Computed values

When Zr3Ti2Co3 [Cmcm, orthorhombic] is calculated with r²SCAN, the net spin moment is 0.00 μ_B/atom. When V2AuGa [P4/nmm] is calculated with r²SCAN, the net spin moment is 0.00 μ_B/atom. We ran r²SCAN on FrEuO2 [P63/mmc, hexagonal] and found that its net spin moment is 1.50 μ_B/atom. When sekaninaite (Fe2Al4Si5O18) is calculated with r2SCAN+U, the net spin moment is 0.00 μ_B/atom. When LiNpZrSe4 [Imma, orthorhombic] is calculated with r2SCAN+rVV10, the net spin moment is 0.57 μ_B/atom. We ran r2SCAN+U on hexagonal MnInO3 [P63cm, hexagonal] and found that its net spin moment is 0.27 μ_B/atom. When KPu2F6 [I4/mmm, tetragonal] is calculated with r2SCAN+U, the net spin moment is 1.22 μ_B/atom. We ran r2SCAN+U on Cd3Mn5Cl16 [Cm, monoclinic] and found that its net spin moment is 0.21 μ_B/atom. When CdMnInBr5 [C2/c, monoclinic] is calculated with r2SCAN+U+rVV10, the net spin moment is 0.00 μ_B/atom. We ran r2SCAN+U on Sr2Cu2GaAlO7 [Ima2, orthorhombic] and found that its net spin moment is 0.00 μ_B/atom. We ran r²SCAN on Y2CuP [Amm2, orthorhombic] and found that its net spin moment is 0.23 μ_B/atom. We ran r²SCAN on La2NiPt4As3 [P-4m2] and found that its net spin moment is 0.00 μ_B/atom.